Computed values

Formula & Method & Wavenumber of the most intense Raman band [cm-1] & Raman peak area percent (strongest line) & Differential Raman cross section per unit volume of the strongest line [×10⁻⁹ per cm per sr] & Raman scattering efficiency integrated over the whole spectrum [×10⁻⁹ per cm per sr] & ⟨ε_∞⟩ \\
\hline
itsiite (CaBa2Si4B2O14) & r2SCAN meta-GGA & 1052 & 10 & 11 & 100 & 2.67 \\
minyulite (KAl2(PO4)2(OH)·4H2O) & r2SCAN+rVV10 and r2SCAN & 3422 & 9 & 18 & 200 & 2.43 \\